According to SOGGA, Te substituting for Cl in Rb2NbCl6 (Fm-3m) (1 in 24) (remark: doubtful: it includes the strain energy of another functional's geometry) has a substitutional energy of 2.01 eV.
According to MS0, a bromine atom occupying an oxygen lattice site (site 1 of 4) in VTaO5 (Pnma, orthorhombic) (1 in 20) (remark: doubtful: it includes the strain energy of another functional's geometry) has a substitutional energy of 3.14 eV.
According to r2SCAN meta-GGA, B substituting for Sn in rock-salt SnSe (Fm-3m) (1 in 16) (remark: doubtful) has a substitutional energy of 1.87 eV.
At the vdW-DF-cx level, a selenium atom occupying a tellurium lattice site in Cd2Mg2S3Te (P3m1, trigonal) (1 in 4) (remark: doubtful: it includes the strain energy of another functional's geometry) shows a substitutional energy of -0.74 eV.
According to SG4, As substituting for Se in Sn3Ge4SeTe6 (R3m) (1 in 4) (remark: doubtful: it includes the strain energy of another functional's geometry) has a substitutional energy of 0.69 eV.
At the GGA-PBEsol level, a tin atom occupying a vanadium lattice site in A15 PdV3 (1 in 24) shows a substitutional energy of -0.03 eV.
According to DFT-LDA, a zinc atom occupying an indium lattice site (site 1 of 2) in AlIn2As3 (P6_3mc, hexagonal) (1 in 16) (remark: doubtful: it includes the strain energy of another functional's geometry) has a substitutional energy of 0.40 eV.
According to r2SCAN meta-GGA, a germanium atom occupying an arsenic lattice site (site 1 of 4) in GaIn5As4Sb2 (P3m1, trigonal) (1 in 12) has a substitutional energy of 1.21 eV.
According to rev-vdW-DF2, a selenium atom occupying a boron lattice site (site 4 of 4) in CrW3B4 (P1, triclinic) (1 in 16) (remark: doubtful: it includes the strain energy of another functional's geometry) has a substitutional energy of 4.81 eV.
According to SevenNet-l3i5 (machine-learned potential), a cadmium atom occupying a titanium lattice site in rock salt TiC (1 in 16) has a substitutional energy of 6.33 eV.
At the r2SCAN+rVV10 level, Si substituting for P (next to 1 Al and 3 Ga) in Ga6AlP2As5 (Cm) (1 in 6) shows a substitutional energy of 2.00 eV.
At the DFT-LDA level, an antimony atom occupying a sulfur lattice site (site 4 of 4) in HgCd4S4Se (P1, triclinic) (1 in 16) (remark: doubtful: it includes the strain energy of another functional's geometry) shows a substitutional energy of 2.10 eV.
At the AM05 level, Ag substituting for Fe (next to 8 Fe) in Fe3Al (Fm-3m) (1 in 24) (remark: doubtful: it includes the strain energy of another functional's geometry) shows a substitutional energy of 1.66 eV.
At the HSE06 hybrid DFT level, a bismuth atom occupying a silicon lattice site (site 9 of 10) in Sn3GeSi10 (Cm, monoclinic) (1 in 50) shows a substitutional energy of 1.50 eV.
According to r2SCAN meta-GGA, a tantalum atom occupying a tungsten lattice site in WNa2O4 (I4_1/amd, tetragonal) (1 in 4) (remark: doubtful: two programs disagree under PBEsol) has a substitutional energy of 1.03 eV.
At the r2SCAN meta-GGA level, a boron atom occupying a gallium lattice site (site 6 of 6) in Ga6In2P7As (R3m, rhombohedral) (1 in 18) shows a substitutional energy of 1.67 eV.